Computed values

ZnBe2SSe2 (Cmc2_1, #36) by r²SCAN -> density 4.231 g/cm³, mean distance to the nearest neighbour 2.188 Å, lattice constant a 11.00 Å, lattice constant b 6.405 Å, lattice constant c 6.090 Å, mean distance from the Be site to its 4 nearest neighbours 2.209 Å
RhW (P4/mmm, #123) by r²SCAN -> elastic constant C13 208.1 GPa, elastic constant C33 529.8 GPa, elastic constant C44 199.2 GPa, Poisson's ratio (Hill average) 0.279, longitudinal speed of sound in a polycrystal 5.750 km/s, transverse speed of sound in a polycrystal 3.183 km/s
CoTa2 (I4/mcm, #140), -1% biaxial strain in the (001) plane by PET-OMAD-S (machine-learned potential) -> energy relative to the unstrained cell 3.290 meV/atom, mean in-plane stress, positive in tension -3.510 GPa
SnBi4Se7 (P-3m1) by r²SCAN+rVV10 -> density 7.283 g/cm³, mean distance to the nearest neighbour 2.903 Å, lattice constant a 4.157 Å, lattice constant c 22.96 Å, mean distance from the Se site to its first shell of neighbours 2.971 Å; vs measured: SnBi4Se7 (trigonal): density = 7.324 g/cm³ (calculated from X-ray cell)